DFT results

formula	case	theory	remark	estimated outward kinetic energy of the ejected SiH₃ after a recoil of 4.1 eV [eV]	estimated outward kinetic energy of the ejected SiH₃ after a recoil of 4.338 eV [eV]
H-capped Si(110) (one H per top Si) after extra H uptake of 3.2 per nm²	recoil ejection of SiH3 from the surface, SiH₃ with 1 Si-Si bond to the surface given a translational kick straight out along the normal, its Si starting 0.91 Å under the highest atom, in a 1.25 nm² cell at 0 K	r2SCAN molecular dynamics	not checked against measurements	0.15	0.47